| formula | symmetry | system | theory | remark | result |
|---|---|---|---|---|---|
| Ti2AuGa3 | Imm2 | 197Au nuclear gamma resonance (NGR) spectrum | r2SCAN | - | quadrupole splitting (QS) at the Au site 0.71 mm/s; Vzz(Au) 6.68 ×10²¹ V/m²; EFG asymmetry parameter η at the Au site 0.23 |
| Li2HgGeO4 | I-42m | - | r2SCAN | - | Vzz(Hg) 21.9 ×10²¹ V/m²; EFG asymmetry parameter η at the Hg site 0.00 |
| SrCa2YRh | P4/mmm | - | r2SCAN | - | DOS at EF 0.53 per eV per atom; γ_bare 6.25 mJ/(mol K²) |
| ScIrAu2 | P4/mmm | 193Ir nuclear gamma resonance (NGR) spectrum | r2SCAN | - | quadrupole splitting (QS) at the Ir site -1.84 mm/s; Vzz(Ir) -11.9 ×10²¹ V/m²; EFG asymmetry parameter η at the Ir site 0.00 |
| SrCa2Te3 | P-3m1 | - | HSE06+SOC | - | Seebeck coefficient α at 900 K without doping -294 uV/K |
| K2LiHgCl5 | Cmc2_1 | - | r²SCAN+rVV10 | - | absolute value of the nuclear quadrupole coupling constant of mercury 166 MHz; highest pure quadrupole resonance frequency of mercury 86.3 MHz |
| Gd3OsO7 | Amm2 | - | r2SCAN | - | Vzz(Os) 11.7 ×10²¹ V/m²; EFG asymmetry parameter η at the Os site 0.60; absolute value of the nuclear quadrupole coupling constant of osmium 244 MHz; highest pure quadrupole resonance frequency of osmium 129 MHz |
| MnCu3Zn12 | P4/mmm | - | r²SCAN+SOC | - | local orbital moment on Mn for spin quantisation along the c axis 0.013 μB; orbital moment of Mn for a-axis magnetisation 0.010 μB |
| CsNbB2O6 | Pmn21 | F on O's site, site 2a at 0 0.94 0.39 | r²SCAN with HSE06 band edges | further charges may be stable; Its formation energy is below zero at every Fermi level, so either the crystal takes up this defect in bulk, or a competing phase that would limit it isn't listed | (+1/0) thermodynamic transition level below the conduction band edge 0.99 eV |
| CsSmSiS4 | P2_12_12_1 | - | r²SCAN+rVV10 | - | √⟨u_a²⟩ of Cs at 298 K 0.208 Å; √⟨u_b²⟩ of Cs at 298 K 0.140 Å; square root of the c-axis mean-square displacement (MSD) of Cs at 298 K 0.124 Å; √⟨u_a²⟩ of Sm at 298 K 0.098 Å; √⟨u_b²⟩ of Sm at 298 K 0.104 Å; square root of the c-axis mean-square displacement (MSD) of Sm at 298 K 0.108 Å |
| AgCuIn2S4 | I-4 | - | r2SCAN | - | polaron mass for holes 0.92 mₑ |
| I-42d ZnGeAs2(100) on I-42d ZnSnAs2(100), fit 3 | - | - | r²SCAN+rVV10 with dielectric-dependent hybrid r²SCAN band edges | not checked against measurements | valence band offset (film relative to the substrate) -0.02 eV; conduction band offset (film relative to the substrate) 0.33 eV |
| ScTaCoRu | P4mm | - | r²SCAN+SOC | - | local orbital moment on Ta for spin quantisation along the c axis 0.009 μB; orbital moment of Sc for a-axis magnetisation -0.010 μB; orbital moment of Ta for a-axis magnetisation 0.023 μB |
| HfAuZn2 | P4/mmm | - | r2SCAN | - | Vzz(Hf) 6.01 ×10²¹ V/m²; absolute value of the nuclear quadrupole coupling constant of hafnium 490 MHz; highest pure quadrupole resonance frequency of hafnium 105 MHz; Vzz(Au) 7.52 ×10²¹ V/m²; EFG asymmetry parameter η at the Au site 0.00 |
| CaY3Ir | P21/m | - | r2SCAN | - | absolute value of the nuclear quadrupole coupling constant of iridium 475 MHz; highest pure quadrupole resonance frequency of iridium 245 MHz |
| K4Ce3AgS8 | R-3m | - | r²SCAN+rVV10 | - | average Bader volume of K 20.9 Å^3; average Bader volume of Ag 20.6 Å^3; average Bader volume of Ce 19.1 Å^3; average Bader volume of S 32.4 Å^3 |